| formula | system | functional | remark | Hf 4f7/2 BE (vs. E_vac of the adsorbate-free surface, one-point calibration to experiment) [eV] |
|---|---|---|---|---|
| aminated monoclinic HfO₂(001) slab with 3.8 NH₂ and 3.8 OH per nm², both in bridge sites | surface Hf atom (bonded to 5 O, and to 2 O of the adsorbate; 1.3 Å below the adsorbate-free surface's top heavy atom) beside reacted CO2 (turned into CH2NO2 (with NH2 from the slab, on Hf)), surface coverage 0.95 nm⁻² | r²SCAN ΔSCF on r²SCAN+rVV10 geometries | its lab check passed, but had no case like this; the surface is metastable, as it has a lower form; its calibration, in a metal, may not carry over; other products may be lower; less sure for a transition metal in a compound | 20.79 |